r²SCAN gives an O atom (bonded to 2 In, 1 Ga and 1 Zn; 2.86 Å from the defect) at an O vacancy holding one H (charge +1; as H on metal; the missing O was bonded to 2 In and 2 Zn; nearest metals Zn at 1.7 Å, In at 2.3 Å, Zn at 2.4 Å, In at 2.8 Å and Zn at 4.3 Å) in underdense amorphous InGaZnO<sub>4</sub> of density 5.24 g/cm³ (remark: such values missed their lab check; a learned potential made the glass; includes a lasting rearrangement of the glass) a ¹⁷O quadrupole coupling constant (C_Q) of 2.56 MHz and an electric field gradient asymmetry parameter of 0.84.